Calculated properties

Compound & Space group & Theory & Calculated lowest direct bandgap [eV] \\
\hline
ordered Mg0.25Zn0.75Se0.5Te0.5 & No. 156 & r2SCAN & 1.281 \\